DFT results

| Formula | Space group | System | Theory | Remark | Result |
|---|---|---|---|---|---|
| MgCu2SiSTe3 | Cm | I substituting for Te (site 1 of 2), 1 in 12 | LDA | doubtful: the moment doesn't fit the electron count, so bands are partly filled on this k-mesh | cell spin magnetic moment 0.671 Bohr magnetons; maximum atom-resolved spin moment 0.334 Bohr magnetons |
| PtIBrCl | C2 | - | B1WC | - | calculated VBM–CBM gap 1.48 eV |
| intermetallic Hf$_5$IrGa$_2$ | Fmmm | zirconium-on-hafnium substitution (Zr$_{Hf}$) (6-fold site), 1 in 20 | r2SCAN | - | lattice constant a 9.735 Å; cell parameter along the b axis 9.752 Å; c-axis lattice parameter 12.98 Å; ⟨d⟩ from the doped site to its 6 NNs 2.878 Å; relative change in volume per atom 0.199 % |
| indium gallium aluminum telluride In$_2$GaAlTe$_4$ | I$\bar{4}$2m | (100) slab, 8.3 Å film | N12 | - | electron affinity 4.48 eV |
| intermetallic Ta$_3$WMn$_2$ | P4/mmm | (101) slab, 11.7 Å film | SOGGA | doubtful: the result may owe much to the strain of another method's geometry | magnetic moment 0.29 μB/atom |
| HfSn3S4Se4 | P1 | Cl substituting for S (site 1 of 3), 1 in 12 | HSE06+D3(BJ) | - | energy of substitution -0.48 eV |
| ScGaAl8N10 | C2/m | - | PET-OMat-S (machine-learned potential) | - | VRH shear modulus G 174.8 GPa; Young's modulus E in the Hill approximation 423.1 GPa; highest phonon frequency at q = 0 for the cell used in the calculation 773.0 cm^-1; enthalpy of mixing ΔH$_{mix}$ from the Immm end members GaAl$_4$N$_5$ and ScAl$_4$N$_5$ -5.841 meV atom⁻¹; polycrystalline Poisson's ratio ν (Hill average) 0.210; polycrystalline P-wave velocity 10.41 km/s |
| N2 O1 Zr6 | Pnnm | neutral boron interstitial (B$_{i}$), 36-atom cell | HISS | - | mean density of states in a window of roughly ±0.4 eV centred on E$_F$ 0.408 states/eV per atom |
| tetragonal germanium dioxide | - | niobium-on-germanium substitution (Nb$_{Ge}$), 1 in 8 | optB86b-vdW | - | cell spin magnetic moment 0.969 Bohr magnetons; maximum atom-resolved spin moment 0.688 Bohr magnetons |
| Y3NiIn5 | P-62m | - | PBEsol | - | lowest zone-center optical phonon frequency (negative if imaginary) 80.96 cm^-1 |
| B2 C1 S1 | I$\bar{4}$2d | - | HSE06 | - | calculated VBM–CBM gap 2.24 eV |
| intermetallic LaAgZn$_2$ | Fm$\bar{3}$m | (110) slab, 4.8 Å film | HSE06 | doubtful: it includes the strain energy of another functional's geometry | surface energy 0.81 J/m^2 |